Task: estimate the r2SCAN+rVV10 result for the (1 0 0) facet of monoclinic Hg2SnCs2Te4 in #12 (8.1 Å film).
Answer: ionization energy 4.51 eV

Task: estimate the HSE result for tetragonal TaLiNa2S4 in #111.
Answer: calculated widest gap near the Fermi level 4.204 eV and calculated gap between filled and empty levels 4.204 eV

Q: What does r²SCAN give for the (10-10) facet of hR24-WB3 in #166 (6.0 Å film)?
A: The density of states within about 0.2 eV of the Fermi level is 0.343 states/eV per atom.

Q: What does HSEsol give for the (1 0 0) facet of tetragonal AlMo in #129 (6.4 Å film)?
A: The work function is 3.92 eV.

Task: estimate the TM result for B1 InN.
Answer: calculated gap between filled and empty levels 0.053 eV

Q: What does r²SCAN give for a neutral Nb-on-Rh antisite in NbRhCoGa in I-4m2 (32-atom cell)?
A: The density of states within about 0.4 eV of the Fermi level is 0.557 states/eV per atom.

Q: What does TM give for substitutional Ir on the Co site (next to 4 Co and 8 Pt) in tetragonal Pt4Co3Fe in #139 (1 in 12)?
A: The density of states within about 0.4 eV of the Fermi level is 0.846 states/eV per atom, the spin polarisation near the Fermi level is -44.22 % and the largest spin moment on one atom is 3.121 μB.

Task: estimate the r²SCAN result for the (100) surface of MoRh4Pt4 in I4/mmm (8.2 Å film).
Answer: surface energy 2.54 J/m²

Task: estimate the HSE result for cubic SnIrHf in #216.
Answer: density of states within about 0.2 eV of the Fermi level 0.979 states/eV per atom and mean Fermi velocity 3.438 10⁵ m/s

Task: estimate the HSE result for the (110) surface of Y4Ag3Zn in P4/mmm (10.1 Å film).
Answer: calculated band gap 0.00 eV

Task: estimate the LDA result for tetragonal FeTaZr2 in #99.
Answer: magnetic moment 0.16 μB per atom

Q: What does HSE give for a (010) slab of Ag3Pt (about 8 Å thick ({110} on the underlying cubic axes), with Au for the outermost Ag)?
A: The calculated band gap is 0.00 eV.

Task: estimate the N12 result for the (1 0 1) facet of scheelite-type VYO4 (13.7 Å film).
Answer: electron affinity 2.90 eV

Q: What does r2SCAN+D3(BJ) give for an atomically thin sheet of trigonal PdPtTe3Se in #156 (2 layers)?
A: The cleavage energy is 0.81 J/m².

Q: What does r²SCAN give for hexagonal Y5Ge3 in #193?
A: The density of states within about 0.4 eV of the Fermi level is 0.523 states/eV per atom.

Task: estimate the SG4 result for triclinic CdZnHgSSe2 in #1.
Answer: volume 25.2 Å³ per atom

Q: What does MACE-MPA-0 (machine-learned potential) give for substitutional Mg on the Tl site in monoclinic CuTlPSe3 in #14 (1 in 8)?
A: The substitution energy is -0.17 eV.

Q: What does r²SCAN give for the (111) surface of Sc6In2O in Fm-3m (5.1 Å film)?
A: The calculated band gap is 0.00 eV.

Q: What does GGA-PBEsol give for substitutional Ga on the In site in L12 In3U (1 in 24)?
A: The density of states within about 0.4 eV of the Fermi level is 1.471 states/eV per atom and the net spin moment of the cell is 0.000 μB.

Task: estimate the HSE result for the (311) surface of Mn3Ge in Pm-3m (5.4 Å film) (remark: doubtful: it includes the strain energy of another functional's geometry).
Answer: surface energy 1.02 J/m²

Q: What does r²SCAN give for the (11-20) facet of trigonal KRb2At3 in #164 (5.2 Å film)?
A: The electron affinity is 1.69 eV.

Q: What does r²SCAN give for the neutral Ca vacancy (next to 4 Ca and 12 Pt) in trigonal Pt8LaCa3 in #156 (36-atom cell, from the pure elements)?
A: The formation energy is 2.29 eV.

Q: What does MS-B86bl give for neutral interstitial N in monoclinic AuPt5Mg6 in #10 (24-atom cell)?
A: The density of states within about 0.4 eV of the Fermi level is 0.236 states/eV per atom.

Task: estimate the HSE result for substitutional As on the Si site in cubic Ir2Si in #225 (1 in 8).
Answer: density of states within about 0.4 eV of the Fermi level 0.572 states/eV per atom